Simulation summary

bare TiN(100), reaction [C3H7O]* + MoO2Cl2 → Cl* + [C3H7O]MoO2Cl at a full inhibitor layer of isopropanol (bound by iPrOH → C3H7O* + ½ H2; 5.0 per nm²), less one molecule per cell,, 1.78 nm² cell, gas at 10 Pa by transition-state theory on optB88-vdW//r2SCAN+rVV10 (remark: not checked against measurements; in the adsorbed product the ligand only bridges to the surface; with estimated vibrations) -> log10 of the net rate per site in s⁻¹, ignoring competing reactions (250 °C) 4.2, log10 of the net rate per site in s⁻¹, ignoring competing reactions (400 °C) 4.1, log10 of the net rate per site in s⁻¹, ignoring competing reactions (550 °C) 3.7
(2×2) oxygen-covered Ru(0001) surface (¼ ML in threefold hcp sites), tetrakis(dimethylamido)hafnium adsorbed on a full inhibitor layer of (dimethylamino)trimethylsilane (bound by SiMe3(NMe2) → SiC3H9* + C2H6N*; 1.1 per nm²), less one molecule per cell,, in-plane cell area 1.76 nm² by r2SCAN+rVV10 -> shortest distance from the molecule's N to the surface's Ru 2.25 Å, shortest distance from the molecule's Hf to the surface's Ru 2.82 Å, shortest distance from the molecule's Hf to the surface's O 2.20 Å, height of the precursor's Hf above the undisturbed layer's top heavy atom -1.0 Å, net Bader charge of the adsorbed molecule 0.32 e
clean CoSi2(111) terminated by a Si-Co-Si trilayer, reaction Ru(tmm)(CO)3 → Ru(tmm)(CO)2* + CO* (with further changes of bonds; Ru(tmm)(CO)3 = tricarbonyl(trimethylenemethane)ruthenium), in-plane cell area 1.10 nm² by RPBE//r2SCAN+rVV10 (remark: r2SCAN+rVV10 missed its lab check on barriers; a higher saddle may lie on the way; a lower path may exist; a lower, reacted state exists; includes a rearrangement of the surface; the adsorbed molecule has a nearly broken bond) -> activation barrier (from the adsorbed state) 0.82 eV
non-crystalline RuO2 skin on Ru(0001) carrying 3.8 OH groups per nm² (native oxide of ruthenium, modelled), reaction O-H* + MoO2Br2 → O-MoOBr2(OH)*, at a gas pressure of 10 Pa, in a 1.57 nm² simulation cell by transition-state theory on optB88-vdW//r2SCAN+rVV10 (remark: r2SCAN+rVV10 missed its lab check on sticking probabilities; a structure isn't fully relaxed; includes a change of the surface's moments; its electronic state is in doubt; one patch of a glass that a learned potential made; other bonds change too; the adsorbed molecule has a nearly broken bond; the product can fall back, so it assumes a further step that takes 1 s; with estimated vibrations) -> log10 of the net rate per site in s⁻¹, ignoring competing reactions (150 °C) -9.5, log10 of the net rate per site in s⁻¹, ignoring competing reactions (250 °C) -7.6, log10 of the net rate per site in s⁻¹, ignoring competing reactions (350 °C) -6.4, log10 of the net rate per site in s⁻¹, ignoring competing reactions (450 °C) -7.0
clean Cu(111) surface, reaction [C6H6N]* + HfCp2Me2 → Me* + [C6H6N]Hf(C5H5)2Me (HfCp2Me2 = bis(cyclopentadienyl)dimethylhafnium) at a full inhibitor layer of aniline (bound by aniline → C6H6N* + ½ H2; 5.4 per nm²), at a gas pressure of 10 Pa, in a 1.48 nm² simulation cell by transition-state theory on rev-vdW-DF2//r2SCAN+rVV10 (remark: not checked against measurements; a surface atom is drawn up, over an unknown barrier; with estimated vibrations) -> Arrhenius activation energy of desorption of the gaseous product (250 °C) 1.31 eV, log10 of the rate constant of desorption of the gaseous product in s⁻¹ (250 °C) 6.3
bare cubic TaN(100), distorted, reaction HfCp2Cl2 → C10H9Cl2Hf* + H* (by C-H scission, with the H going to the surface's N; HfCp2Cl2 = dichlorobis(cyclopentadienyl)hafnium), in-plane cell area 1.54 nm² by r2SCAN+rVV10 (remark: a structure isn't fully relaxed; the ideal slab's distortion is peculiar to this cell) -> Bader charge of the reacting Ta atom at the transition state 1.79 e, Bader charge of the reacting N atom at the transition state -1.72 e, Bader charge of the reacting C atom at the transition state -0.54 e, Bader charge of the reacting H atom at the transition state 0.36 e
clean Mo(110) surface, reaction [C12H28NSi]* + MoO2Cl2 → Cl* + [C12H28NSi]MoO2Cl* at a full inhibitor layer of (dimethylamino)dimethyl(octyl)silane (bound by SiMe2(nOct)(NMe2) → SiC12H28N* + ½ H2; 2.6 per nm²), in-plane cell area 1.54 nm² by r2SCAN+rVV10 (remark: not checked against measurements) -> reaction energy (from the separated reactants to the adsorbed products) -0.73 eV
amorphous HfO2 with 6.7 OH per nm², reaction HfCl4 → HfCl3* + Cl* at a full inhibitor layer of FC6H4NH2 (bound by FC6H4NH2 + OH* → C6H5NF* + H2O; 3.3 per nm²), 1.19 nm² cell, gas at 10 Pa by transition-state theory on ωB97M-V//r2SCAN+rVV10 (remark: not checked against measurements; from a constrained structure, not a true saddle; one patch of a glass that a learned potential made; the top may be a constrained point on the way into the layer; the top of the way in, as none of the reaction's own was located; with estimated vibrations) -> log10 of the net rate per site in s⁻¹, ignoring competing reactions (150 °C) -1.1, log10 of the net rate per site in s⁻¹, ignoring competing reactions (250 °C) -1.0, log10 of the net rate per site in s⁻¹, ignoring competing reactions (350 °C) -1.0
clean W(110) surface, tris(cyclopentadienyl)lanthanum adsorbed on a full inhibitor layer of aniline (bound by aniline → C6H6N* + ½ H2; 2.7 per nm²), in-plane cell area 1.48 nm² by rev-vdW-DF2//r2SCAN+rVV10 (remark: not checked against measurements) -> molecular adsorption energy (negative if bound) -0.99 eV
amorphous SiO2 with 4.1 OH per nm², reaction [C7H5O2]* + Ru(tmm)(CO)3 → [C7H5O2]Ru(tmm)(CO)2* + CO (Ru(tmm)(CO)3 = tricarbonyl(trimethylenemethane)ruthenium) at a full inhibitor layer of benzoic acid (bound by PhCOOH + OH* → C7H5O2* + H2O; 3.4 per nm²), less one molecule per cell,, 1.45 nm² cell by HSE06-D3(BJ)//r2SCAN+rVV10 (remark: not checked against measurements; one patch of a glass that a learned potential made; the slab has a lower form) -> reaction energy (from the separated reactants to the adsorbed products) 0.48 eV, reaction energy (from the separated reactants to the separated products) 0.63 eV
H-terminated Si0.5Ge0.5(100)-(2×1) (one H per dimer atom), reaction Si-H* + GeCl4 → Si-Cl* + GeHCl3, at a gas pressure of 10 Pa, in a 1.22 nm² simulation cell by transition-state theory on r2SCAN+rVV10 (remark: this method missed its lab check on sticking probabilities; one random arrangement of the alloy; with estimated vibrations) -> log10 of the prefactor of the reaction from the adsorbed state in s⁻¹ (250 °C) 12.5, log10 of the rate constant of the reaction from the adsorbed state in s⁻¹ (250 °C) 0.0
clean Co(0001) surface, reaction MoO2Cl2 → MoOCl2* + O* at a full inhibitor layer of butylphosphonic acid (bound by BuPO3H2 → PC4H10O3* + ½ H2; 5.4 per nm²), in-plane cell area 1.47 nm² by r2SCAN+rVV10 (remark: not checked against measurements; a higher saddle may lie on the way; an unconfirmed saddle; the inhibitors move aside, over an unknown barrier; the top may be a constrained point on the way into the layer) -> transition-state energy (relative to the separated reactants) 2.28 eV, activation barrier (from the adsorbed state) 2.69 eV, shift of the transition-state energy by the inhibitor (inhibited less uninhibited surface, each at its best site) 4.28 eV